DFT results

Task: estimate the r²SCAN+rVV10 result for (Mg, Si)-codoped w-AlN with Mg on 16.7% and Si on 16.7% of cation sites ((0001) film, εxx = εyy = -3%, single SQS cell (Al32Mg8Si8N48)) (remark: not checked against measurements).
Answer: open-circuit LA velocity along c, vL^D 11.42 km/s